| Compound | Space group | System | Method | Remark | Result |
|---|---|---|---|---|---|
| RbAsS2 | Cc | -1% biaxial strain in the (010) plane | HSE06+BSE | - | binding energy of the lowest direct exciton 0.973 eV; energy of the lowest bright exciton 1.888 eV |
| Li6NBr3 | P-3m1 | on the lattice of Li6NCl3 | HSE06+BSE | - | binding energy of the lowest direct exciton 0.588 eV; energy of the lowest bright exciton 3.138 eV; refractive index at 589 nm with excitons 2.151 |
| BaGeAs2O8 | C2/m | - | G0W0+BSE | - | binding energy of the lowest direct exciton 0.757 eV; energy of the lowest bright exciton 5.366 eV; refractive index at 589 nm with excitons 1.799 |
| InAlWO6 | P-31c | - | HSE06+BSE | - | binding energy of the lowest direct exciton 0.854 eV; energy of the lowest bright exciton 3.517 eV; refractive index at 589 nm with excitons 2.252 |
| PbZrF6 | Fm-3m | - | G0W0+BSE | - | binding energy of the lowest direct exciton 1.694 eV; energy of the lowest bright exciton 7.742 eV; refractive index at 589 nm with excitons 1.513 |
| LaAuSO2 | P2_1 | -3.6% biaxial strain in the (001) plane | G0W0+BSE | doubtful | binding energy of the lowest direct exciton 0.799 eV |
| KCuCl2 | R-3m | +1% biaxial strain in the (0001) plane | HSE06+BSE | - | binding energy of the lowest direct exciton 2.652 eV; energy of the lowest bright exciton 3.747 eV |
| CsBrF2 | R-3m | -0.75% biaxial strain in the (0001) plane | HSE06+BSE | - | binding energy of the lowest direct exciton 3.057 eV; energy of the lowest bright exciton 3.599 eV |
| Cs2NaAlH6 | Fm-3m | - | HSE06+BSE | - | binding energy of the lowest direct exciton 0.534 eV; refractive index at 589 nm with excitons 2.068 |
| TlHBr | Immm | - | HSE06+BSE | - | binding energy of the lowest direct exciton 0.591 eV; energy of the lowest bright exciton 2.858 eV; refractive index at 589 nm with excitons 2.417 |
| CsSrCO3F | P-6m2 | - | HSE06+BSE | - | binding energy of the lowest direct exciton 1.929 eV; refractive index at 589 nm with excitons 1.671 |
| Ba2GaO3Cl | P4/nmm | - | HSE06+BSE | - | binding energy of the lowest direct exciton 0.599 eV; refractive index at 589 nm with excitons 2.066 |
| Ca4Sc6O13 | I-43m | - | HSE06+BSE | - | binding energy of the lowest direct exciton 0.779 eV; energy of the lowest bright exciton 4.428 eV; refractive index at 589 nm with excitons 1.831 |
| Mg5ZnO6 | P-6m2 | -1% biaxial strain in the (11-20) plane | HSE06+BSE | - | binding energy of the lowest direct exciton 0.796 eV; energy of the lowest bright exciton 3.835 eV; refractive index at 589 nm with excitons 1.767 |
| NaBrF2 | P6_3/mmc | at 8 GPa | G0W0+BSE | - | binding energy of the lowest direct exciton 1.911 eV; refractive index at 589 nm with excitons 1.597 |
| AgIn2AlF6 | Fm-3m | - | HSE06+BSE | - | binding energy of the lowest direct exciton 1.536 eV |